Calculated properties

When Cu(CH3N(CH3)CH2C(CH3)O) adsorbed on Al-terminated θ-CuAl2(001) is calculated with optB88-vdW//rev-vdW-DF2 (remark: the same calculation in rev-vdW-DF2 missed its lab check), the ΔEf (vs. Cu(s), CH4(g), H2O(g), NH3(g), H2(g)) is 3.04 eV.